1. low quartz (SiO₂), P dopant on a Si site neighboring the H interstitial, N↑ − N↓ equivalent to 1 μB at q = -1 and 0 μB at q = -2, higher-lying local minimum at q = -2: HISS (remark: one charge is never the lowest (negative U); a lower electronic state was found; the pair isn't bound at some charges; one vibration describes it poorly; such values missed their lab check) S_HR in charge state -1, from the geometry of charge state -2 66, effective vibrational energy ħΩ of the charge -1 state along the -1/-2 configuration coordinate 38 meV, S_HR in charge state -2, from the geometry of charge state -1 99, effective vibrational energy ħΩ of the charge -2 state along the -1/-2 configuration coordinate 22 meV, emission bandwidth at 0 K for hole capture by a center of charge -2 0.61 eV